Calculations on ZnNaRbO2 (C2/m) with DFT (PBEsol) yield a static ε_r of 9.9.
Calculations on Y2C3N6 (C2/m) (+1.2% isotropic strain within the (001) plane) with DFT (PBEsol) yield a static ε_r of 11.4.
Calculations on ZnCsAs (C2/m) (pressurized to 2 GPa) with DFT (r2SCAN) yield a static ε_r of 10.0.
With DFT (r2SCAN), we obtain for ZnMgSSe (Cc) a static ε_r of 7.7.
Calculations on Sc2CuAgS4 (I-42m) with DFT (r2SCAN) yield a static ε_r of 9.8.
Calculations on Ga6PAs5 (C222) with DFT (PBEsol) (remark: doubtful) yield a static ε_r of 15.4.
With DFT (PBEsol), we obtain for Al2In5P7 (R3m) (remark: doubtful) a static ε_r of 12.9.
With DFT (r2SCAN), we obtain for MgZn3S3Se (Amm2) (-3% biaxial strain in the (001) plane) a static ε_r of 8.0.
Calculations on HgBa2O3 (R-3m) with DFT (PBEsol) yield a static ε_r of 17.9.
With DFT (r2SCAN), we obtain for zinc blende BeS (pressurized to 1.5 GPa) a static ε_r of 7.0.
Calculations on Y2S2Te (P-3m1) with DFT (PBEsol) yield a static ε_r of 16.9.
With DFT (r2SCAN), we obtain for Cu2AgFrSe2 (C2/m) (-2% isotropic strain within the (010) plane) a static ε_r of 6.5.